crystal & symmetry & case & theory & remark & γ$_{surf}$ [J m-2] \\
\hline
InAl$_2$As$_3$ & Imm2 & (010) surface plane, 18.7 Å thick film & SCAN & doubtful: it includes the strain energy of another functional's geometry & 0.85 \\
In$_2$PSb & P3m1 & (11$\bar{2}$0) surface plane, 8.7 Å thick film & PET-OMat-S (machine-learned potential) & - & 0.30 \\
CoNi$_3$ & P6$_3$/mmc & (0001) surface plane, 8.0 Å thick film & MEAM (force field) & - & 1.61 \\
CdZnO2 & R3m & (11-20) surface, 8.4 Å film & DFT (PBE) & doubtful: it includes the strain energy of another functional's geometry & 0.62 \\
cubic SbNa$_3$ & Fm$\bar{3}$m & (110) surface plane, 10.7 Å thick film & r2SCAN+D3(BJ) & doubtful: it includes the strain energy of another functional's geometry & 0.52 \\
AuAg$_3$ & C2/m & (001) surface plane, 4.9 Å thick film & MACE-MPA-0 (machine-learned potential) & - & 0.77 \\
AlH$_3$ & Pnnm & (100) surface plane, 8.1 Å thick film & PET-OMAD-S (machine-learned potential) & - & 0.73 \\
NaCl-type NaH & - & (001) surface plane, 7.2 Å thick film & DFT (PBEsol) & - & 0.24 \\
CdHgTe$_2$ & P3m1 & (11$\bar{2}$0) surface plane, 11.7 Å thick film & DFT (PBE) & - & 0.13 \\
c-BN & - & (110) surface plane, 3.8 Å thick film & revTPSS & - & 3.14 \\
L10 NiPt & P4/mmm & (110) surface, 15.4 Å film & DFT (PBEsol) & doubtful: it includes the strain energy of another functional's geometry & 2.44 \\
InCu$_3$O$_2$ & R$\bar{3}$m & (0001) surface plane, 9.7 Å thick film & DFT (PBEsol) & - & 0.17 \\
NaPd$_3$ & I4/mmm & (100) surface plane, 7.9 Å thick film & DFT (PBE) & doubtful: it includes the strain energy of another functional's geometry & 0.80 \\
Fe$_6$Co$_5$Ni & Cmmm & (010) surface plane, 17.8 Å thick film & r2SCAN+rVV10 & doubtful: it includes the strain energy of another functional's geometry & 2.88 \\
Ni$_4$GeSi & Pmn2$_1$ & (100) surface plane, 3.7 Å thick film & r2SCAN+SOC & doubtful: it includes the strain energy of another functional's geometry & 1.91 \\
monoclinic Sb2SSeTe & P21/m, #11 & (0 1 0) slab, 8.1 Å film & DFT (PBE) & - & 0.24 \\